Computed values

1. IrSi [No. 62], diffusion of interstitial He, on the way He takes a site of Si and pushes that atom out: PBEsol on rescaled r2SCAN geometries (remark: not checked against measurements; the barrier within one plane is at rougher settings; one hop wasn't confirmed by a DFT saddle, so a barrier may be higher) classical (001) in-plane migration barrier (no ZPE) 1.51 eV, migration energy E_m within the (001) plane including r2SCAN ZPE 1.47 eV
2. Al3Ni2 [No. 164], diffusion of interstitial P, at rest P takes a site of Al and pushes that atom out: r2SCAN+rVV10 on rescaled r2SCAN geometries (remark: not checked against measurements) classical (001) in-plane migration barrier (no ZPE) 1.03 eV, migration energy E_m within the (001) plane including r2SCAN ZPE 1.02 eV
3. Ti [No. 194], diffusion of interstitial P: DFT (r2SCAN) (remark: not checked against measurements; reaching this path from the most stable site may cost more) classical (001) in-plane migration barrier (no ZPE) 0.76 eV, ZPE-corrected diffusion barrier in the (001) plane 0.74 eV